Task: estimate the GGA-PBEsol result for KLiCdS2 [P2/c, no. 13] (remark: without LO-TO splitting).
Answer: top optical phonon 631 cm⁻¹